{"compound": "H2O adsorbed on the clean m-HfO2(-111) surface", "system": "coverage 0.76 per nm², reacted: split into OH (on Hf) and H (on O), 1 O-H bond opened", "method": "rev-vdW-DF2//r2SCAN+rVV10", "remark": "other products may be lower", "reactive adsorption energy from the gas (negative if exothermic) [eV]": -1.45}
{"compound": "amorphous In-Ga oxide (In:Ga = 3:1)", "system": "In atom (bonded to 6 O; 2.76 Å from the defect) at an O vacancy holding two H (charge 0; as two H on metals; the missing O was bonded to 3 In; nearest metals In at 1.9 Å, In at 2.1 Å, In at 2.1 Å, In at 3.7 Å and In at 3.7 Å)", "method": "DFT-r2SCAN", "remark": "such values missed their lab check, which had only other elements; a learned potential made the glass", "C_Q(¹¹⁵In) [MHz]": -196, "η_Q": 0.73}
{"compound": "the reaction H2* + F* → HF* + H* on Al/Rh-terminated RhAl(110)", "method": "optB88-vdW//rev-vdW-DF2", "remark": "the same calculation in rev-vdW-DF2 missed its lab check", "E_TS − E_IS, with the reactants adsorbed separately as the initial state [eV]": 0.74}
{"compound": "ceria (CeO2)", "space_group": "Fm-3m", "system": "interstitial Ta", "method": "DFT-HSE06", "remark": "this charge state isn't settled", "nearest-neighbor Ta-O distance (charge state +5) [Å]": 1.90, "nearest-neighbor Ta-O distance (charge state +3) [Å]": 2.18, "nearest-neighbor Ta-O distance (charge state +1) [Å]": 2.22}
{"compound": "amorphous InGaZnO4 (cooled at 3 K/ps)", "system": "Zn atom (bonded to 4 O; 3.81 Å from the defect) at interstitial H (charge -1; as a hydroxyl; nearest metals Ga at 2.4 Å, Zn at 2.5 Å, Ga at 2.5 Å, Zn at 2.7 Å and Zn at 2.8 Å)", "method": "DFT-r2SCAN", "remark": "not checked against measurements; a learned potential made the glass; it may ionize in a larger cell; metals trap two of the electrons, and in HSE06 such forms are almost never as stable as charge +1; includes a lasting rearrangement of the glass; without the cell's charged background, about 0.2 eV higher per unit of positive charge; with the core hole its sign may differ", "Zn 1s binding energy shift in the initial-state approximation, relative to the Zn mean in the pristine film [eV]": -0.10, "initial-state ΔBE(Zn 1s) vs. the same atom without the defect [eV]": -0.07}
{"compound": "NbSi2", "space_group": "P6422", "system": "(10-10) surface, outer planes as cut: Si/Nb2/Si/Si2 at depths of 0.0/0.8/1.5/2.2 Å", "method": "r2SCAN+rVV10//rev-vdW-DF2", "remark": "not checked against measurements", "electron work function [eV]": 4.3, "experimental value": "NbSi2 (P6222): work function 4.19 eV (298 K)"}
{"compound": "•Ga≡As3 defect near the HfO2/GaAs(110) interface", "system": "1.0 Å into the GaAs from interface 2, the lower (110) face of GaAs against HfO2, total charge +1, reaction: Ga-H + H on an anion → bare Ga + H2", "method": "r2SCAN + transition-state theory with a kT/h prefactor", "remark": "one path at one site in one model; not checked against measurements", "log10 of the backward rate constant in s⁻¹, including ZPE correction, at 125 °C": 6.5, "log10 of the backward rate constant in s⁻¹, including ZPE correction, at 400 °C": 9.3}
{"compound": "splitting of chemisorbed CH2 into adsorbed CH and a hydrogen adatom on Al-terminated θ-CuAl2(001)", "method": "harmonic transition-state theory on optB88-vdW//rev-vdW-DF2", "remark": "the same calculation in rev-vdW-DF2 missed its lab check on barriers; the surface itself rearranges", "decadic logarithm of the forward rate coefficient in s⁻¹ at 200 °C": 0.3, "decadic logarithm of the forward rate coefficient in s⁻¹ at 300 °C": 2.6, "decadic logarithm of the forward rate coefficient in s⁻¹ at 400 °C": 4.2, "log10 of the reverse rate coefficient in s⁻¹ per surface site at 300 °C, for unit coverages of the reacting species": 4.2}
{"compound": "gaseous Zr(iPr)Cl3", "system": "name: trichloro(isopropyl)zirconium", "method": "ωB97M-V//ωB97X-D3(BJ)", "C(2p) character of the hole left by vertical ionisation [%]": 55, "Zr(4d) character of the hole left by vertical ionisation [%]": 19, "H(1s) character of the hole left by vertical ionisation [%]": 15, "r_rms of the orbital vacated on vertical ionisation [Å]": 1.7}
{"compound": "CuAu-I Ga0.5Al0.5As", "system": "Li interstitial, alloy with an ordered atomic arrangement", "method": "DD-RSH-CAM", "remark": "a lower state may be missing; this method missed its lab check", "highest thermodynamically stable charge state [e]": 1, "q_min (lowest stable charge state) [e]": 0.00}
{"compound": "the reaction EtCpH* → (EtCp)* + H* on Si-terminated IrSi(011) (axes b < a < c)", "system": "EtCpH: 1-ethylcyclopentadiene", "method": "RPBE//rev-vdW-DF2", "remark": "not checked against measurements", "surface reaction energy ΔE, each adsorbate in its own cell [eV]": 0.21}
{"compound": "an extra Na atom in amorphous sp²-bonded BN", "system": "charge +1, mean over cells' lowest sites", "method": "DFT-r2SCAN", "remark": "this method missed its lab check; the glass is a bond-switching model", "separation of the sodium atom from its closest neighbor [Å]": 2.38}
{"compound": "surface decomposition of CH3CH2CH2CH2* to CH3CH2CH2CH* + H* on the Si termination of CoSi2(111)", "method": "harmonic transition-state theory on RPBE//rev-vdW-DF2", "decadic logarithm of the forward rate coefficient in s⁻¹ at 200 °C": 5.0, "decadic logarithm of the forward rate coefficient in s⁻¹ at 300 °C": 6.3, "decadic logarithm of the forward rate coefficient in s⁻¹ at 400 °C": 7.2, "log10 of the reverse rate coefficient in s⁻¹ per surface site at 300 °C, for unit coverages of the reacting species": 9.8}
{"compound": "CH3C(CH2)(CH3)N* → CH3C(CH3)N* + CH2* on Si-terminated TaSi2(10-12)", "method": "harmonic transition-state theory on r2SCAN+rVV10//rev-vdW-DF2", "remark": "the same calculation in rev-vdW-DF2 missed its lab check on barriers; the barrier may be far too high, as the path may not begin at the reactant's lowest pose", "decadic logarithm of the forward rate coefficient in s⁻¹ at 200 °C": -0.8, "decadic logarithm of the forward rate coefficient in s⁻¹ at 300 °C": 1.7, "decadic logarithm of the forward rate coefficient in s⁻¹ at 400 °C": 3.5}
{"compound": "aqueous cleavage of the Si-N bond of SiF3-N(SiH3)2 (a cluster model of silicon nitride) by NH2OH (by its O)", "system": "plus 3 explicit H2O, etchant conc. 1 M, proceeding associatively on a path other than the lowest found", "method": "ωB97M-V/C-PCM//B3LYP-D4", "remark": "this method missed its lab check; ωB97M-V's Si-N barriers are far below those from measured etch rates", "Gibbs free energy barrier at 25 °C (largest rise from the reactants or any preceding minimum) [kJ/mol]": 69.8}
{"compound": "SiH3SiHSiH3 adsorbed on Mo/Si-terminated tetragonal MoSi2(110)", "method": "r2SCAN+rVV10//rev-vdW-DF2", "remark": "the same calculation in rev-vdW-DF2 missed its lab check; an adsorbate has partly split; some starts fell apart, so it may be short-lived", "formation energy (reference species: SiH4(g), H2(g)) [eV]": -3.10}
{"compound": "N on O's site in amorphous In-Ga-Zn oxide (In:Ga:Zn = 2:1:3)", "system": "mean over sites", "method": "DD-PBE0", "remark": "a learned potential made the glass; not checked against measurements, and a related check on crystals missed; a single hole may be bound too weakly", "E_CBM - E(0/+1) [eV]": 0.89, "E_CBM - E(-1/0) [eV]": 0.94, "E(0/+1) - E_VBM [eV]": 2.08, "E(-1/0) - E_VBM [eV]": 2.04}
{"compound": "gaseous CuO", "system": "name: copper monoxide", "method": "binary-encounter-Bethe (BEB) theory on Hartree-Fock orbitals with an ωB97M-V threshold", "remark": "not checked against measurements; Hartree-Fock's electronic state may differ from DFT's", "total electron-impact ionization cross section at 10 eV [Å²]": 0.0268, "total electron-impact ionization cross section at 12 eV [Å²]": 0.191, "total electron-impact ionization cross section at 15 eV [Å²]": 0.579, "total electron-impact ionization cross section at 20 eV [Å²]": 1.43, "total electron-impact ionization cross section at 30 eV [Å²]": 2.64, "total electron-impact ionization cross section at 50 eV [Å²]": 3.90}
{"compound": "Si₂O≡Si• centre near the interface of SiO2 on Si0.75Ge0.25(001) pseudomorphically strained to Si", "system": "0.7 Å into the Si0.75Ge0.25 from interface 2, total charge -1, reaction: Si-H + H in a bond of the channel → bare Si + H2", "method": "DFT-HSE06", "remark": "one path at one site in one model; the bonds that change differ from those named; the products have a lower arrangement; this method missed its lab check", "activation energy for the reverse reaction, E_a,r [eV]": 0.19, "ΔE = E_final − E_initial [eV]": 0.86}
{"compound": "Σ67 (337)[1-10] symmetric tilt grain boundary in diamond-cubic Ge", "method": "DFT-r2SCAN", "remark": "a lower structure may exist; may depend on the cell's size", "radius of the largest sphere that contains no nucleus [Å]": 2.90}
{"compound": "chlorine-covered silicon (001)-2×1 surface with its in-plane lattice parameter changed by −1.5%", "system": "reaction C (second layer) + Si (top layer) → C (top layer) + Si (second layer) (direct exchange between the top two layers; the two bonded atoms swap places directly, with no adatom or vacancy to help), in-plane supercell area 2.29 nm²", "method": "RPBE//r2SCAN+rVV10", "remark": "not checked against measurements", "activation energy [eV]": 3.37, "ΔE‡_rev (referenced to an intermediate) [eV]": 2.05}
{"compound": "gaseous SO2I2", "system": "name: diiododioxosulfur", "method": "ωB97M-V//ωB97X-D3(BJ)", "remark": "not checked against measurements", "vertical ionisation energy (VIE) [eV]": 10.09, "adiabatic ionization energy (cation is a weakly bound complex of fragments) [eV]": 7.94, "electron affinity (vertical) [eV]": 2.26, "adiabatic electron affinity (AEA) [eV]": 3.48}
{"compound": "gaseous B(AsH3)⁻", "system": "triplet, in loosely held pieces, anion of: (arsine)boron", "method": "PBE0-D3(BJ)//ωB97X-D3(BJ)", "remark": "the singlet is spin-contaminated, so the true gap is probably about twice this", "relative electronic energy of the singlet (triplet = 0) [eV]": 0.23}
{"compound": "Ti", "space_group": "P63/mmc", "system": "F migration by the interstitial mechanism, in the fastest direction, nearly isotropic, under 1 bar each of HF and H2, as if the solution stayed dilute and no compound formed", "method": "r2SCAN+rVV10 + harmonic transition-state theory on rescaled r2SCAN geometries and vibrations", "remark": "not checked against measurements; beyond the dilute limit, so only a formal value", "log₁₀ of the permeability Φ (atoms m⁻¹ s⁻¹) at 100 °C": 14.4, "log₁₀ of the permeability Φ (atoms m⁻¹ s⁻¹) at 400 °C": 16.1, "log₁₀ of the permeability Φ (atoms m⁻¹ s⁻¹) at 800 °C": 17.1}